Calculated properties

compound  symmetry  case  theory  remark  result
bare NiAl(110)  -  ordered monolayer of C6H6O (R-OH → RO* + ½ H2, R = phenyl), 4.33 molecules per nm², 2 per cell  BEEF-vdW on rev-vdW-DF2 geometries  not checked against measurements  reaction energy per molecule (from the uncoated surface and the gas, negative if favourable) -0.96 eV; work function of the uncoated surface 4.89 eV
wurtzite GaN  P63mc  As on N's site next to Sc on Ga's site, charge +2, spin 1, about Cs symmetry, nucleus: Ga with 3 N at 1.89 to 1.91 Å and 1 As at 2.41 Å, 2.41 Å from the atom with the most spin, mean of 2 alike  r²SCAN on HSE06 geometries  the isotropic part lacks core polarization; in a test radical the isotropic part was over 25% off the all-electron value  isotropic ⁶⁹Ga hyperfine coupling a -67.3 MHz; axial ⁶⁹Ga hyperfine coupling b (A∥ = a + 2b) 12.4 MHz
N vacancy near the interface of pseudomorphic Al₀.₂₅Ga₀.₇₅N on GaN(0001)  -  6.0 Å into the Al0.25Ga0.75N from interface 1, the Ga face, (0001), of GaN against Al0.25Ga0.75N, total charge +1, reaction: the N vacancy + H2 → 2 H on its cations  HISS  one path at one site in one model; the H2 is bound to the site; not checked against measurements  forward barrier 0.20 eV; reverse barrier 2.08 eV; reaction energy (final less initial state) -1.88 eV
isolated Pb adatom on Ir(100)  -  -  r²SCAN+rVV10  -  distance to the nearest Ir atom (at its lowest site) 2.86 Å; height above the clean surface's outermost atom (at its lowest site) 2.13 Å; Bader charge (at its lowest site) 0.60 e; magnitude of its Hirshfeld spin moment (at its lowest site) 0.00 μB
CH₃CH₂OH* → CH₃CHOH* + H* on acac-precovered Mo(110) (2.3 acac/nm²)  -  1.75 nm² cell, acac: acetylacetonate  r²SCAN+rVV10//rev-vdW-DF2  the same calculation in rev-vdW-DF2 missed its lab check on clean surfaces' barriers; the layer has a lower arrangement that the search missed; the clean surface's cell may differ in width  energy of the transition state less that on the clean surface, both relative to the gas 0.30 eV
O vacancy near the interface of m-HfO₂(001) on a-SiO₂  -  2.5 Å from interface 1, on the monoclinic HfO₂ side  DFT (r2SCAN)  one site in one model; shallow levels aren't counted  stable charge with the Fermi level at the VBM of monoclinic HfO2 2 e; stable charge with the Fermi level at the CBM of monoclinic HfO2 -1 e
a-InGaZnO (In:Ga:Zn = 1:1:4)  -  In atom (bonded to 5 O; to 6 O without the defect; 3.07 Å from the defect) at an O vacancy (charge 0; the missing O was bonded to 2 In and 2 Zn; nearest metals In at 1.5 Å, Zn at 1.8 Å, Zn at 2.2 Å, Ga at 3.0 Å and In at 3.1 Å)  DFT (r2SCAN)  not checked against measurements; a learned potential made the glass; with the core hole its sign may differ  initial-state In 1s binding-energy shift (relative to its element's mean in the defect-free film) 0.24 eV; initial-state In 1s binding-energy shift (relative to the same atom without the defect) 0.43 eV
thermal ALD of Co on Co(0001) from CoCl2, then Si2H6  -  doses: 10 Pa for 2 s then 100 Pa for 10 s, with 5 s purges  a mean-field microkinetic model on RPBE//rev-vdW-DF2 (worse than guessing on published processes)  this model missed its lab check; growth may be false or begin too cold, as the functionals may put it too far downhill; some by-products' volatility is assumed; self-limited growth  net Co growth per cycle (100 °C) 17 atoms/nm²; net Co growth per cycle (200 °C) 14 atoms/nm²; net Co growth per cycle (300 °C) 16 atoms/nm²; net Co growth per cycle (400 °C) 16 atoms/nm²
hydroxylated rutile SnO₂(110) with 4.7 terminal OH and 4.7 bridging OH per nm²  -  reaction OH* + H2O2 → OOH* + H2O (surface group's replacement), surface cell area 1.29 nm²  transition-state theory on rev-vdW-DF2//r²SCAN+rVV10  not checked against measurements; a lower path may exist; sensitive to the slab's thickness  log10 of the rate constant of crossing the barrier in s⁻¹ (from the adsorbed state, 300 °C) 3.8; log10 of the rate constant of crossing the barrier in s⁻¹ (from the adsorbed state, 400 °C) 5.0
additional Br atom in a-Ti₃₇Al₂₇C₃₆  -  in one cell, at the most stable site, with nearby atoms Al 2.51, Ti 2.62, Ti 2.66, Ti 2.74 Å away, without zero-point energy  RPBE on rescaled r²SCAN geometries  not checked against measurements; the glass itself settled at a site, which makes this unsure; a most stable site has a host atom moved to another place, and a lower one may have been missed; a learned potential made the glass  solution energy at the most stable site (per atom, from Br2 gas) 0.18 eV
wurtzite GaN with Ca on 16.7% of the cation sites and Si on 16.7% of the cation sites  -  (0001) film at 0% biaxial strain, one quasi-random Ga32Ca8Si8N48 cell  DFT-PBEsol  not checked against measurements  lattice constant a 3.238 Å; lattice constant c 5.211 Å
Ti–N bond cleavage in Ti(OH)₃-NH₂ (a cluster model of an oxidized titanium nitride surface) by HF₂⁻ in aqueous solution  -  3 added explicit waters, c(etchant) = 1 mol/L, via initial addition of the new group to the metal  ωB97M-V/SMD//B3LYP-D4  this method missed its lab check; includes the metal's uptake of water; the metal may hold too few waters  electronic energy of the reactant complex relative to the separated reactants -89.7 kJ/mol
LaCu₂Si₂  I4/mmm, no. 139  -  DFT (r2SCAN)  not checked against measurements  share of the Fermi surface area (open sheets) 98 %; share of the Fermi surface area (closed hole pockets) 3 %
a-InGaZnO₄ (cooling rate 3 K/ps)  -  mean spectrum of 8 random O atoms, quenched sample no. 5, free of defects, convolved with a 1 eV broadening function, energies calibrated on the observed peak of ZnO  r²SCAN with a full core hole  not checked against measurements; a learned potential made the glass  peak cross-section of the O K-edge absorption (the only peak) 0.97 Mb
mono-F-terminated Ge(110), one F per top-layer Ge  -  etch step Br2(g) → Br (on a further Ge) + Br (on the site's own Ge), with the surface's Ge-F and Ge-Ge parted, and Ge-F formed (the first reaction of Br2 near the Ge-Ge back bond of (*Ge)GeF3; once the site has reacted with 2 F2), surface unit cell of 1.36 nm²  r²SCAN+rVV10  -  Br-Br distance at the transition state (a bond that the reaction breaks) 2.54 Å
amorphous In-Ga-Zn oxide (In:Ga:Zn = 4:1:1)  -  O atom (of a hydroxyl; neighbours In at 2.28 Å (which has 6 O), In at 2.41 Å (6 O), In at 2.48 Å (6 O); H at 0.965 Å; 0.97 Å from the defect) at interstitial H (charge +1; as a hydroxyl; nearest metals In at 2.7 Å, Zn at 2.7 Å, Zn at 2.8 Å, In at 2.8 Å and In at 2.9 Å)  HSE06 on r²SCAN geometries  such values missed their lab check; a learned potential made the glass  quadrupole coupling C_Q of ¹⁷O -6.75 MHz; field-gradient asymmetry η 0.51
h-boron nitride  -  vacancy on the B sublattice, total magnetic moment 1 μB for q = -2 and 0 μB for q = -3, metastable configuration at q = -3  HISS  an unsure charge correction; such barriers missed their lab check, and real ones can be far lower  classical capture barrier from the configuration-coordinate curves (electron capture at charge -2) 0.07 eV; Marcus capture barrier (electron capture at charge -2) 0.04 eV
CoPtO2  R-3m  (10-11) top surface, current along [-12-10], single crystal with fully diffuse surfaces  r²SCAN + a Boltzmann size-effect model  not checked against measurements; its bulk resistivity comes from a calculation that missed its lab check  thin-film resistivity at 295 K (5 nm thick) 8.83 μΩ cm; thin-film resistivity at 295 K (10 nm thick) 6.04 μΩ cm; thin-film resistivity at 295 K (20 nm thick) 4.47 μΩ cm
monoclinic hafnium dioxide  P2₁/c, no. 14  W at an interstitial site, total spin moment of 1 μB in the -1 charge state and 0 μB in the -2 charge state  hybrid DFT (HSE06)  such energies were too low in their lab check  vertical photoionization energy (electron release from charge -2) 1.41 eV
OH-terminated α-cristobalite SiO₂(101) with 4.9 OH nm⁻² as single silanols  -  reaction Zr-O-H* + ZrCl4 → Zr-O-ZrCl3* + HCl (next cycle's ligand exchange; following O-H* + ZrCl4 → O-ZrCl3* + HCl and then O-ZrCl3* + H2O → O-ZrCl2(OH)* + HCl and then O-ZrCl2(OH)* + H2O → O-ZrCl(OH)2* + HCl and then O-ZrCl(OH)2* + H2O → O-Zr(OH)3* + HCl; the grafted Zr is bonded to one O and one OH of the surface), 1.63 nm² surface cell  RPBE//r²SCAN+rVV10  not checked against measurements  adsorption energy before reaction (negative if bound) -0.30 eV; reaction energy (from the separated reactants to the separated products) 0.19 eV; reaction energy (from the separated reactants to the separated products, at the best site found) -0.06 eV; reaction energy (from the separated reactants to the adsorbed products, before desorption) 0.41 eV; desorption energy of the gaseous product -0.22 eV
amorphous Ga-Zn mixed oxide with a molar Ga-to-Zn ratio of 5:1  -  Ga atom (bonded to 5 O; 2.71 Å from the defect) at interstitial H (charge -1; as a hydroxyl; nearest metals Ga at 2.4 Å, Ga at 2.6 Å, Zn at 2.6 Å, Ga at 2.7 Å and Zn at 2.9 Å)  LAK on r²SCAN geometries  such values missed their lab check; a learned potential made the glass; metals trap two of the electrons; includes a lasting rearrangement of the glass  quadrupole coupling C_Q of ⁷¹Ga -25.8 MHz
amorphous Al3O3N  -  reaction Al-N + H2 → Al-H + H-N of one molecule with one Al-N bond, at one 1.93 Å bond picked for a low product, with the attacked Al bonded to 2 O and 2 N, and the leaving N to 4 Al at angles of 100°, 107° and 107° to the bond  r²SCAN+rVV10  a learned potential made the glass; other bonds change too  zero-point correction to the energy of the molecule beside the bond before it reacts (relative to the free gas and the empty glass) 0.23 eV; zero-point correction to the transition-state energy (relative to the free gas and the empty glass) 0.16 eV; zero-point correction to the reaction energy (from the free gas and the empty glass) 0.30 eV
F solute at the Σ5(210)[001] STGB in fcc Au  -  0.76 nm² per solute atom  RPBE  only its sign in r2SCAN was checked against measurements  Rice-Wang change in the work of separation per solute atom (negative if embrittling) (solute at its most stable site on either fracture surface) -0.87 eV
α-aluminium oxide  R-3c, no. 167  substitutional Mg impurity at the Al site adjacent to a substitutional F impurity at the O site, charge +1, spin 1/2, about C1 symmetry, nucleus: F with 2 Al at 1.88 to 2.06 Å and 1 Mg at 1.93 Å, part of the defect, 4.11 Å from the atom with the most spin  hybrid DFT (HSE06)  HSE06, which gave the structure, may spread the hole too far  net spin on the atom (in its Voronoi cell) 0.000 electrons
Cl loss from SiCl₄* to give SiCl₃* and Cl* on the Si-terminated (112) facet of tetragonal-phase WSi₂ already carrying 12.1 O adatoms per nm²  -  1.24 nm² surface supercell  harmonic transition-state theory on RPBE//rev-vdW-DF2  the surface itself rearranges; the barrier may be too high, as the path starts above the reactants' lowest state; the layer rearranges into a higher form than its reference, and a lower one may exist; may include a further rebuilding of the surface; the barrier may be too low, as DFT didn't follow the whole path; may be too fast, as any rise to the separated fragments isn't counted; the reactant is unbound in this method, so this means little  log10 of the forward rate constant in s⁻¹ (200 °C) -12.0; log10 of the forward rate constant in s⁻¹ (300 °C) -7.7; log10 of the forward rate constant in s⁻¹ (400 °C) -4.6
interstitial H in amorphous In-Ga-Sn oxide (In:Ga:Sn = 4:1:1)  -  mean over samples, Fermi level at the conduction band minimum, against ½H2  hybrid DFT (HSE06)  a learned potential made the glass; the activation energy is too high, to judge by measurements on In-Ga-Zn oxides  lowest formation energy plus long-range migration barrier (charge +1) -0.15 eV
B substituting for Si at the Σ9 (221)[1-10] symmetric tilt grain boundary in diamond-cubic Si  -  solute on the Si sublattice 3.9 Å from the boundary plane, charge state -1, coverage one atom per 1.33 nm²  DFT (r2SCAN)  not checked against measurements; no finite-size charge correction  segregation energy from a substitutional site in bulk Si (negative if bound) 0.02 eV
amorphous In2O3  -  O atom (neighbours In at 2.15 Å (which has 5 O), In at 2.16 Å (5 O), In at 2.27 Å (4 O), In at 2.33 Å (6 O); 2.94 Å from the defect) at an O vacancy (charge 0; the missing O was bonded to 3 In; nearest metals In at 1.9 Å, In at 2.0 Å, In at 2.3 Å, In at 2.5 Å and In at 3.4 Å), 1 eV broadening, energy scale calibrated to ZnO's measured peak  r²SCAN with a full core hole  not checked against measurements; a learned potential made the glass; it may ionize in a larger cell; includes a lasting rearrangement of the glass  peak cross-section of the O K-edge absorption (1st of 3 peaks) 1.01 Mb; peak cross-section of the O K-edge absorption (2nd of 3 peaks) 0.79 Mb; peak cross-section of the O K-edge absorption (3rd of 3 peaks) 0.79 Mb
initially clean monoclinic WO₃(001) with 3.7 HCl per nm² adsorbed  -  removal of one surface atom as WO2Cl2(g), surface unit cell of 1.08 nm²  RPBE//r²SCAN+rVV10  not checked against measurements; an upper bound  removal energy (at the easiest site found, with any ligands taken from the surface) 0.61 eV
gaseous V(O)Me3  -  name: trimethyloxovanadium  binary-encounter-Bethe (BEB) theory on G0W0 levels//ωB97X-D3(BJ)  not checked against measurements  peak total electron-impact ionization cross section 15.3 Å²; electron energy at the peak of the ionization cross section 77 eV
HfZrO4  Pc  Y on Hf's site, polar orthorhombic phase, Hf and Zr in alternate (001) planes, charge +1, spin 1, about C1 symmetry, nucleus: Hf with 7 O at 2.01 to 2.20 Å, 2.2 Å from the atom with the most spin  DD-PBE0 on HSE06 geometries  a lower, rearranged state exists; the defect's images may have set the spin's place; the isotropic part lacks core polarization  isotropic ¹⁷⁷Hf hyperfine coupling a -13.9 MHz; axial ¹⁷⁷Hf hyperfine coupling b (A∥ = a + 2b) -0.37 MHz
bare WC(0001), ending in W  -  ordered monolayer of the carboxylic acid C7H6O2 (R-COOH → RCOO* + ½ H2, R = phenyl)  optB88-vdW on rev-vdW-DF2 geometries  this kind of calculation missed its lab check; at one density or more, a carboxylate has bent over, and binds through its carbon too; at one density or more, a ring has leant over, and binds through its carbons  packing density with the lowest energy per molecule (out of 3.42, 3.9 and 4.55) 3.90 molecules/nm²